First-principles data

Experiment gives PbS (halite, Fm-3m) an electron mass of 0.16 m_e. orthorhombic PbS (space group Cmcm) was studied in vdW-DF-C09, where its electron effective mass equals 0.23 electron masses.

Within DFT (r2SCAN), hexagonal LaAlSiO (space group P63mc) is found to have an electron effective mass of 0.31 electron masses.

Within DFT (r2SCAN), Lu2Si2O7 (space group Fd-3m) is found to have an electron effective mass of 1.22 electron masses.

Within DFT (r2SCAN), cubic Cs3SF (space group Pm-3m) is found to have an electron effective mass of 0.30 electron masses.

rhombohedral BaIn2O4 (space group R-3m) (sheared by +1.8% between the [1-100] and [11-20] axes) was studied in rev-vdW-DF2, where its electron effective mass equals 0.37 electron masses.

Within DFT (r2SCAN), trigonal SnPbMg2Se2Te2 (space group P3m1) (remark: doubtful) is found to have an electron effective mass of 0.36 electron masses.

titanite-type CaGe2O5 (space group C2/c) (-1.2% biaxial strain in the (100) plane) was studied in DFT (r2SCAN), where its electron effective mass equals 0.36 electron masses.

monoclinic C6H3F3 (space group C2/c) (under 2 GPa) was studied in HSE06+D3, where its electron effective mass equals 2.56 electron masses.

Within hybrid DFT (HSE06), tetragonal MgCdZnSnS4 (space group I-4) is found to have an electron effective mass of 0.53 electron masses.

Sc2VPO8 (space group I-4m2) (at 3 GPa) was studied in DFT (r2SCAN), where its electron effective mass equals 1.60 electron masses.

trigonal HgMg3S3Te (space group P3m1) was studied in TASK, where its electron effective mass equals 0.28 electron masses.

orthorhombic GaSCl (space group Amm2) ((001)-plane biaxial strain: +1.5%) was studied in r2SCAN+D4, where its electron effective mass equals 0.32 electron masses.

Within DFT-PBEsol, monoclinic Cs2HfF4Cl2 (space group C2/m) (remark: doubtful) is found to have an electron effective mass of 3.61 electron masses.

cubic Rb2ZnHgF6 (space group Fm-3m) was studied in DFT (LDA), where its electron effective mass equals 0.41 electron masses.

Within DFT-PBEsol, SrGeP2O8 (space group C2/m) is found to have an electron effective mass of 0.64 electron masses.

Within DFT (LDA), cubic NaSbF6 (space group Fm-3m) is found to have an electron effective mass of 0.83 electron masses.

Within hybrid DFT (HSE06), SrB2S4 (space group R-3) (+3% biaxial strain in the (0001) plane) (remark: doubtful) is found to have an electron effective mass of 1.38 electron masses.

tetragonal KNaSe (space group P4/nmm) was studied in hybrid DFT (HSE06), where its electron effective mass equals 0.26 electron masses.

Within DFT (r2SCAN), K4Ag3AuZr2S8 (space group C2) (+1.6% uniaxial strain along [001]) is found to have an electron effective mass of 0.40 electron masses.

Within mBEEF, tetragonal RbKCdO2 (space group I4mm) ((001)-plane biaxial strain: -1.5%) is found to have an electron effective mass of 0.75 electron masses.

Within r2SCAN+rVV10, rhombohedral Pb3Be2S5 (space group R3m) is found to have an electron effective mass of 0.38 electron masses.

Within DFT-PBEsol, monoclinic Ag2HfSe3 (space group C2/m) (under 1 GPa) (remark: doubtful) is found to have an electron effective mass of 1.95 electron masses.

tetragonal LaAlOSe2 (space group P4/nmm) was studied in DFT (r2SCAN), where its electron effective mass equals 1.35 electron masses.

thoreaulite (Ta2SnO6) (under 20 GPa) was studied in hybrid DFT (HSE06), where its electron effective mass equals 3.09 electron masses.

Within HSE06+D3(BJ), triclinic CH8N4O4Se (space group P-1) (with the lattice vectors of CH8N4O4S) is found to have an electron effective mass of 0.92 electron masses.

Within DFT (LDA), orthorhombic Li2HgGeS2Se2 (space group Fmm2) (under biaxial strain of +2% in the (001) plane, other dimensions fixed) is found to have an electron effective mass of 0.16 electron masses.

triclinic C7H11NO5 (space group P-1) (-2% uniaxial strain parallel to [010]) was studied in r2SCAN+D3(BJ) (remark: doubtful), where its electron effective mass equals 7.43 electron masses.

CH7N7O4 (space group Pc) (-3% biaxial strain in the (001) plane, other dimensions held) was studied in r2SCAN+D3(BJ) (remark: doubtful), where its electron effective mass equals 5.13 electron masses.

Within r2SCAN-L, orthorhombic Sr3Ti2O7 (space group Imm2) (with the lattice vectors of Ca3Ti2O7) is found to have an electron effective mass of 0.62 electron masses.

Within r2SCAN+SOC, cubic TiMnPtAl (space group F-43m) is found to have an electron effective mass of 1.04 electron masses.

Within DFT-PBEsol, tetragonal GaBN2 (space group P-4m2) is found to have an electron effective mass of 0.46 electron masses.

Within DFT (r2SCAN), ScBN2 (space group P3m1) (remark: doubtful) is found to have an electron effective mass of 0.88 electron masses.